Computed values

r2SCAN meta-GGA gives Zr2Ir3Ge [R-3m] a heat of formation of -0.82 eV/atom.